First-principles data

Crystal, Symmetry, System, Functional, Remark, Result
K3NaAu2As2, Pm, -, DFT-HSE06, -, computed minimum direct band gap 1.483 eV
MnCo3, P4/mmm, -, MACE-MPA-0 (machine-learned potential), -, mean atomic volume 11.6 Å³/atom
WCo3, P-6m2, -, OFR2, -, computed E_gap 0.00 eV
WMo2S2Se4, Cm, "-3.6% biaxial strain in the (001) plane, other dimensions held", PET-OMAD-S+D3(BJ) (machine-learned potential), -, ΔE vs. the undeformed cell 32.49 meV/atom; direction-averaged in-plane stress σ_ip (positive for tension) -8.992 GPa
CoNi4Ru2Ge4, P3m1, -, PET-OMat-S (machine-learned potential), -, K_0 177 GPa
Y3TaS7, Cmcm, -, DFT-PBEsol, -, E_form -1.66 eV per atom
InGaN2, Cmmm, -, DFT-HSE06, doubtful: it includes the strain energy of another functional's geometry, E_form 1.32 eV per atom
L12 Pt3Sn, Pm-3m, +1.8% shear strain between [110] and [001], DFT-r2SCAN, -, mean density of states in a window of roughly ±0.2 eV centred on E_F 0.287 states/eV per atom; average electron speed at the Fermi level 3.165 10⁵ m/s; ΔE vs. the undeformed cell 1.162 meV/atom; shear stress σ_s 1.309 GPa
HfO, P-62m, -2% uniaxial strain along [11-20], DFT-PBEsol, -, "mean density of states in a window of roughly ±0.2 eV centred on E_F 0.029 states/eV per atom; ΔE vs. the undeformed cell 4.969 meV/atom; σ (uniaxial, tension positive) -6.503 GPa"
TiSnTaS6, R3, +1.6% biaxial strain in the (0001) plane, r2SCAN+D3(BJ), -, mean atomic volume 21.7 Å³/atom
LiCdSeH, R-3m, -, PET-OMat-S (machine-learned potential), without LO-TO splitting, highest phonon wavenumber at q = 0 (without LO–TO splitting) 1465 cm-1
2H-SnS2, -, +3.6% shear strain between [1-100] and [11-20], rev-vdW-DF2, -, harmonic mean of the directional hole effective masses 0.819 m_0; ΔE vs. the undeformed cell 4.144 meV/atom; shear stress σ_s 1.605 GPa